Computed values

Within r2SCAN+rVV10, KAg2NbSe4 (Ama2) is found to have a formation energy per atom of -0.74 eV/atom.
Within r2SCAN+rVV10, magnesium cadmium telluride (MgCd3Te4) (Amm2, No. 38) is found to have a calculated density of 5.25 g/cc, an E_compound − E_competing phases of 1 meV per atom and an atomization energy per atom of 2.61 eV/atom.
A (100) slab of sodium barium tin sulfide (Na2BaSnS4) (I-42m, No. 121) was studied in r²SCAN, where its specific surface energy equals 0.41 J/m^2.
barium strontium tin oxide (Ba3SrSnO6) (R-3c, No. 167) was studied in r²SCAN, where its calculated density equals 6.16 g/cc, its E_compound − E_competing phases equals 1 meV per atom and its atomization energy per atom equals 5.25 eV/atom.
Within r²SCAN, the (0001) surface of Nb3Al (P63/mmc) (remark: perhaps lowered by a distortion) is found to have a specific surface energy of 1.90 J/m^2.
double perovskite La2MgGeO6(10-14) surface was studied in r2SCAN+rVV10, where its valence band maximum below the vacuum level equals 6.39 eV.
Within r²SCAN, gadolinium tungsten oxide (Gd2W3O12) (Pbcn, No. 60) is found to have an incompressibility of 34 GPa.
intermetallic Y2Pt3Cu (P6_3/mmc, No. 194) was studied in r²SCAN, where its net spin moment equals 0.00 Bohr magnetons per atom.